Calculated properties

Formula	Space group	Case	Theory	Remark	WF [eV]
Ti3CuAl2	P2/m	(001) surface, 20.5 Å film	rev-vdW-DF2	-	4.3
PdPtGe	I-4m2	(100) surface, 7.9 Å film	r2SCAN+SOC	-	4.9
TiSbTe(100) surface	Immm	d_slab = 11.1 Å	HISS	-	4.5
AlCu2	-	(001)-oriented film, t ≈ 11 Å, outermost Al atoms replaced with Ag	PBEsol	-	4.5
NaGeSb(10-10) surface	P63mc	d_slab = 13.9 Å	MS-PBEl	-	3.7
AgZr4(101) surface	I4/mmm	d_slab = 9.4 Å	PBEsol	-	3.5
AuMgSr2	-	(110)-oriented film, around 8 Å in thickness, indices relative to the ordered structure's axes, outermost Au exchanged for Cu	PBEsol	-	2.6
ZnIr2Hf(110) surface	Fm-3m	d_slab = 11.0 Å	vdW-DF3-opt2	-	4.8
MoCu	P4/mmm	(110) surface, 5.4 Å film	PBEsol	-	4.4
V2Nb2CN3(11-20) surface	P3m1	d_slab = 7.2 Å	r²SCAN	doubtful	3.9
CdLu	-	(110)-oriented film, t ≈ 13 Å, outermost Cd atoms replaced with Hg	HSE06	-	3.8
YLaBC2(100) surface	I4mm	d_slab = 9.4 Å	r²SCAN	doubtful: the cell's symmetry or starting geometry may have kept it from a lower structure	3.7
Al2GaPdLa	-	(100)-oriented film, ~9 Å thick ({100} of the parent tetragonal lattice), outermost Al replaced by Si	HSE06	-	3.8
Bi2AuTe(11-20) surface	R-3m	d_slab = 6.3 Å	PBEsol	-	4.4
HfGe(001) surface	Fm-3m	d_slab = 21.5 Å	r²SCAN	-	4.4
Cu2Ag3Co(100) surface	C2/m	d_slab = 16.4 Å	r²SCAN	-	4.3